Simulation summary

compound & functional & remark & transition-state Ni–Cl bond length for the bond being broken [Å] & length of the forming Al-Cl bond in the transition state [Å] & rigid-slab imaginary frequency at the first-order saddle point, given as a positive number [1/cm] & net atomic Bader charges summed over the adsorbate in the transition state [e] & zero-point energy correction to the forward activation energy [eV] \\
\hline
AlI$_3$* + NiCl$_2$* → AlClI$_3$* + NiCl* step on the (100) surface of NiAl with Al termination & rev-vdW-DF2 & close to its periodic image, so may depend on the cell's size; further bonds break past the saddle & 3.05 & 2.24 & 62 & -3.83 & 0.00 \\